DFT results

crystal & symmetry & case & theory & δ_IS (Ir, rel. to Ir metal) [mm/s] & Mössbauer quadrupole splitting of iridium [mm/s] & principal component of the electric field gradient at the iridium site [×10²¹ V/m²] & quadrupole asymmetry parameter for iridium \\
\hline
Ce2CrIrP2O2 & P-4m2 & 193Ir Mössbauer spectrum & r2SCAN & -0.11 & 1.61 & 10.4 & 0.00 \\
Ba3Sr2Ir & C2/c, no. 15 & iridium-193 Mössbauer spectra & r2SCAN+rVV10 & 2.83 & 1.76 & 10.5 & 0.74 \\
La6IrAu2 & P21/c, no. 14 & iridium-193 Mössbauer spectra & r2SCAN & 3.97 & -2.30 & -13.2 & 0.92 \\
PrIr3B2 & P6/mmm, no. 191 & iridium-193 Mössbauer spectra & r2SCAN & -0.03 & 1.75 & 11.1 & 0.41 \\
MnPtIrO6 & P-31c, no. 163 & iridium-193 Mössbauer spectra & r2SCAN & 0.09 & 2.46 & 16.0 & 0.00 \\
ScMgIr2 & P4/mmm & 193Ir Mössbauer spectrum & r2SCAN & 0.45 & -1.72 & -10.8 & 0.43 \\
CeIrGe3 & I4mm, no. 107 & iridium-193 Mössbauer spectra & r2SCAN & 0.07 & -1.70 & -11.0 & 0.00 \\
LaIrSb & I41md & 193Ir Mössbauer spectrum & r2SCAN+rVV10 & 0.19 & 5.60 & 35.6 & 0.35 \\
ZnIrNbO6 & P42nm, no. 102 & iridium-193 Mössbauer spectra & r2SCAN & -0.20 & 3.29 & 21.2 & 0.14 \\